Calculated properties

Lu1 P2 Ti2 Zr1 (space group I4mm), biaxial ε_∥ = -0.75%, (001) plane; r2SCAN+D3(BJ); average volume per atom 16.6 Å^3/atom
Ga1 Ge3 Ti2 (space group Amm2), biaxial ε_∥ = +0.8%, (001) plane; r2SCAN meta-GGA; DOS within ~0.2 eV of E_F 0.314 states/eV per atom; strain energy E_s 1.911 meV/atom; average in-plane stress (tensile positive) 2.303 GPa
Ga2 Hg1 Se2 Te2 (space group C2); GGA-PBEsol; enthalpy of formation -0.37 eV/atom
Cs2HgS2 (space group I4/mmm); GGA-PBEsol; average volume per atom 41.7 Å^3/atom
Al2BAs2Sb (space group Imm2); PET-OMat-S+D3(BJ) (machine-learned potential); average volume per atom 21.2 Å^3/atom
Al1 B1 N2 (space group P-4m2), P = 5 GPa; HSE06+BSE; n at 589 nm including e–h interaction 2.270
Ti8Mo2NiPt (space group I4/mmm); r2SCAN meta-GGA; average volume per atom 15.7 Å^3/atom
Mg1 Pb3 Se4 (space group R-3m); r2SCAN meta-GGA; enthalpy of formation -0.84 eV/atom